First-principles data

compound	system	theory	remark	result
amorphous SiO2 surface bearing 4.1 OH groups per nm²	bis(acetylacetonato)dicarbonylruthenium adsorbed on a full inhibitor layer of (dimethylamino)trimethylsilane (bound by SiMe3(NMe2) + H* → SiC3H9* + C2H7N; 2.8 per nm²), cell footprint 1.45 nm²	transition-state theory on r²SCAN+rVV10	not checked against measurements; one patch of a glass that a learned potential made; the slab has a lower form; with estimated vibrations	k_B T² d ln k_des/dT for molecular desorption at 250 °C 0.69 eV; log10 of the prefactor of molecular desorption in s⁻¹ at 250 °C 18.7; log10 of the molecular desorption rate constant in s⁻¹ at 150 °C 10.4; log10 of the molecular desorption rate constant in s⁻¹ at 250 °C 12.0; log10 of the molecular desorption rate constant in s⁻¹ at 350 °C 13.1
clean (110) surface of tungsten	MoCl5 adsorbed on a full inhibitor layer of trimethylamine (bound by NMe3 → C3H8N* + ½ H2; 3.4 per nm²), cell footprint 1.48 nm²	transition-state theory on rev-vdW-DF2//r²SCAN+rVV10	not checked against measurements; with estimated vibrations	k_B T² d ln k_des/dT for molecular desorption at 400 °C 3.34 eV; log10 of the molecular desorption rate constant in s⁻¹ at 250 °C -13.6; log10 of the molecular desorption rate constant in s⁻¹ at 400 °C -6.4; log10 of the molecular desorption rate constant in s⁻¹ at 550 °C -1.8
amorphous Si3N4 with 4.3 NH2 and 4.3 NH per nm²	tricarbonyl(1,3-cyclohexadiene)ruthenium adsorbed on a full inhibitor layer of acetylacetone (enol) (bound by Hacac + NH2* → C5H7O2* + NH3; 3.4 per nm²), less one molecule per cell,, 1.16 nm² cell	transition-state theory on rev-vdW-DF2//r²SCAN+rVV10	not checked against measurements; one patch of a glass that a learned potential made; the slab has a lower form; with estimated vibrations	k_B T² d ln k_des/dT for molecular desorption at 250 °C 0.57 eV; log10 of the molecular desorption rate constant in s⁻¹ at 150 °C 11.3; log10 of the molecular desorption rate constant in s⁻¹ at 250 °C 12.6
fluorine-functionalized amorphous Al2O3 at a coverage of 7.2 F/nm²	tricarbonyl(trimethylenemethane)ruthenium adsorbed, cell footprint 1.11 nm²	transition-state theory on r²SCAN+rVV10	not checked against measurements; one patch of a glass that a learned potential made; the slab has a lower form	k_B T² d ln k_des/dT for molecular desorption at 250 °C 0.99 eV; log10 of the prefactor of molecular desorption in s⁻¹ at 250 °C 17.8; log10 of the molecular desorption rate constant in s⁻¹ at 150 °C 5.9; log10 of the molecular desorption rate constant in s⁻¹ at 250 °C 8.2; log10 of the molecular desorption rate constant in s⁻¹ at 350 °C 9.7; log10 of the molecular desorption rate constant in s⁻¹ at 450 °C 10.8
clean (0001) surface of ruthenium	(cyclopentadienyl)tris(dimethylamido)hafnium adsorbed on a full inhibitor layer of (dimethylamino)trimethylsilane (bound by SiMe3(NMe2) → SiC5H14N* + ½ H2; 1.9 per nm²), less one molecule per cell,, cell footprint 1.57 nm²	transition-state theory on r²SCAN+rVV10	not checked against measurements; with estimated vibrations	k_B T² d ln k_des/dT for molecular desorption at 250 °C 2.40 eV; log10 of the prefactor of molecular desorption in s⁻¹ at 250 °C 23.9; log10 of the molecular desorption rate constant in s⁻¹ at 150 °C -4.7; log10 of the molecular desorption rate constant in s⁻¹ at 250 °C 0.7; log10 of the molecular desorption rate constant in s⁻¹ at 350 °C 4.4
amorphous HfO2 surface bearing 6.7 OH groups per nm²	H2 adsorbed on a full inhibitor layer of acetic acid (bound by AcOH + OH* → C2H3O2* + H2O; 6.7 per nm²), cell footprint 1.19 nm²	transition-state theory on r²SCAN+rVV10	this method missed its lab check on layers' densities and losses; one patch of a glass that a learned potential made	k_B T² d ln k_des/dT for molecular desorption at 250 °C 0.00 eV; log10 of the prefactor of molecular desorption in s⁻¹ at 250 °C 12.5; log10 of the molecular desorption rate constant in s⁻¹ at 150 °C 12.5; log10 of the molecular desorption rate constant in s⁻¹ at 250 °C 12.5; log10 of the molecular desorption rate constant in s⁻¹ at 350 °C 12.5; log10 of the molecular desorption rate constant in s⁻¹ at 450 °C 12.5